crystal  system  functional  remark  segregation energy from the film's middle (negative if favorable) [eV per Hf]
free-standing (-111) slab of monoclinic (P21/c) ZrO2 with 6 cation layers  bare, doped with 1 Hf for Zr per 44 Å² cell, dopants in the second cation layer  one-shot HSE06 on r2SCAN+rVV10 orbitals and geometries  the same calculation in r2SCAN+rVV10 missed its lab check  0.006
a free-standing (110) film of 6 cation layers cut from rutile (P42/mnm) TiO2  2×1 cell, bare, doped with 1 Hf for Ti per 38 Å² cell, dopants in the second cation layer  r2SCAN+rVV10  this method missed its lab check  -0.039